DFT results

MnP-type NiSi, +2.25% axial strain along [010] at fixed cross-section | DFT-r2SCAN | density of states within about 0.2 eV of the Fermi level: 0.256 states/eV per atom | energy relative to the unstrained cell: 4.960 meV/atom | uniaxial stress, positive in tension: 5.855 GPa
ZnMg₂ intermetallic in I4/mcm | HSE12s+SOC | density of states within about 0.2 eV of the Fermi level: 0.372 states/eV per atom
chromium zinc silicide (Cr₆ZnSi) in P4/mmm | DFT (LDA) | density of states within about 0.2 eV of the Fermi level: 0.924 states/eV per atom | largest spin moment on one atom: 0.000 μB
BaSrCu3O5 in Amm2 | vdW-DF3-opt2 | density of states within about 0.2 eV of the Fermi level: 0.333 states/eV per atom
Ta₄CuGa intermetallic in I422 | TM | density of states within about 0.2 eV of the Fermi level: 0.639 states/eV per atom
niobium nitride (Nb₂N) in P4₂/mnm | SG4 | density of states within about 0.2 eV of the Fermi level: 0.674 states/eV per atom
Hf2IrRh in Fm-3m, on the lattice of Y2IrRh | DFT-r2SCAN | density of states within about 0.2 eV of the Fermi level: 0.870 states/eV per atom | mean Fermi velocity: 4.525 10⁵ m/s | Drude plasma energy (mean over directions): 5.289 eV | resistivity times mean free path, ρλ (mean over directions): 9.173 10⁻¹⁶ Ω m²
CaGe2Si2 in P63/mmc | DFT-HSE06 (remark: doubtful) | density of states within about 0.2 eV of the Fermi level: 0.245 states/eV per atom